Simulation summary

Within DFT-PBEsol, AgNi7 in P4/mmm (on the lattice of AgCu7) is found to have a net magnetic moment μ of 0.53 Bohr magnetons per atom. PtAu in R-3m was studied in DFT (LDA) (remark: without LO-TO splitting), where its highest-frequency Γ mode without LO–TO splitting equals 181 1/cm.